Calculated properties

Na2HOCl (P21/m, #11) by r2SCAN (remark: doubtful: two programs disagree under PBEsol) => length of lattice vector a 5.833 Å, angle between the a and c axes of the conventional cell 102.1 degrees
Sc2CoAg (P4/mmm) by HSE12s (remark: doubtful) => net magnetization 0.27 μB per atom
SrMg2Lu (P4/mmm, #123) by PBEsol => basal-plane resistivity scaling figure of merit (ρ0λ) 10.93 10⁻¹⁶ Ω m², ρλ along the c-axis 19.27 10⁻¹⁶ Ω m², Hill-averaged Poisson ratio 0.294
YInBr6 (C2, #5) by MACE-MPA-0+D3(BJ) (machine-learned potential) => atomic volume 32.6 A^3/atom
BaSrPdAg (Amm2), +2% biaxial strain in the (001) plane, other dimensions held by PBEsol (remark: without LO-TO splitting) => highest-frequency Γ mode without LO–TO splitting 122 cm-1
CdHg2ZnTe4 (R3m, #160) by PET-OMAD-S (machine-learned potential) => VRH shear modulus G 13.58 GPa, E_Hill 36.78 GPa, single-crystal elastic constant C11 63.68 GPa, single-crystal elastic constant C12 32.60 GPa, single-crystal elastic constant C13 28.36 GPa, single-crystal elastic constant C33 72.42 GPa
CaRhO6I (P312, #149) by MACE-MPA-0+D3(BJ) (machine-learned potential) => atomic volume 13.2 A^3/atom
Mg3CdHg2S6 (C2/m, #12) by r2SCAN => harmonic average of the effective mass of holes over crystal directions 1.061 m₀
RbSbTe2 (R3m, #160) by PET-MAD-S 1.6 (machine-learned potential) => VRH shear modulus G 12.87 GPa, E_Hill 32.99 GPa, single-crystal elastic constant C11 39.50 GPa, single-crystal elastic constant C12 17.13 GPa, single-crystal elastic constant C13 17.45 GPa, single-crystal elastic constant C33 43.86 GPa
BaSr2Y (P4/mmm) by PBEsol => bulk modulus K 15 GPa
Ge2Si3 (Imm2, #44) by PET-OMAD-S (machine-learned potential) => atomic volume 21.0 A^3/atom
Y2CrN (R-3m, #166) by HSE12s => mean density of states in a window of roughly ±0.2 eV centred on EF 0.345 states/eV per atom, DOS spin polarization near EF 18.03 %, VRH shear modulus G 41.15 GPa, E_Hill 102.5 GPa, single-crystal elastic constant C11 168.4 GPa, single-crystal elastic constant C12 43.78 GPa
B2AsP (Cm, #8) by PBEsol => atomic volume 12.5 A^3/atom
Al2Ga2SbAs3 (Pmm2, #25) by TPSS => average electron effective mass 0.14 m₀
Li4OBrI (I4mm, #107) by PBEsol => min. optical phonon freq. at Γ (imag. as negative) 71.96 cm-1, orientationally averaged electronic relative permittivity εr,∞ 3.894, κl,avg (300 K) 1.764 W/mK, basal-plane (⊥ c) lattice thermal conductivity at T = 300 K 2.202 W/mK, κL,c(300 K) 0.888 W/mK, orientation-averaged phonon thermal conductivity at 300 K for isotopically pure material 1.774 W/mK
KRhSe2 (R3m, #160) by PBEsol => single-crystal elastic constant C13 34.40 GPa, single-crystal elastic constant C33 76.12 GPa, single-crystal elastic constant C44 25.19 GPa, Hill-averaged Poisson ratio 0.283, polycrystalline longitudinal sound velocity 4.177 km s⁻¹, transverse wave speed cT in a polycrystalline solid 2.296 km s⁻¹
MgZnO2 (I41/amd, #141), -2.25% biaxial strain in the (001) plane by r2SCAN => strain perpendicular to the (001) plane 2.348 %
Ti2NiPt (P4mm) by r2SCAN => ρ 9.823 g/cc, avg. NN distance rNN 2.549 Å, length of lattice vector a 3.209 Å, c-axis lattice parameter 5.738 Å, mean distance d_avg of the 9 nearest atoms from the Pt site 2.689 Å
rocksalt InTe, +1.2% biaxial strain in the (111) plane by LDA => mean density of states in a window of roughly ±0.2 eV centred on EF 0.442 states/eV per atom, average band velocity magnitude at EF 10.46 10⁵ m/s, strain energy 1.435 meV/atom, average in-plane stress (tensile positive) 0.786 GPa
Pb4CdSTe4 (R-3m, #166), at 4 GPa by CHGNet 0.3.0 (machine-learned potential) (remark: without LO-TO splitting) => highest-frequency Γ mode without LO–TO splitting 143 cm-1
NaYSeTe (R3m, #160) by rSCAN (remark: doubtful: it includes the strain energy of another functional's geometry) => ΔEf -1.77 eV/atom
BeHgMg2S4 (R3m, #160) by HSE06 => average electron effective mass 0.25 m₀
K2Sn2Se5S (P1, #1) by MACE-MPA-0 (machine-learned potential) => ΔEf -0.66 eV/atom
GaAl4As5 (I-4, #82) by HSE06 => calculated energy band gap 2.09 eV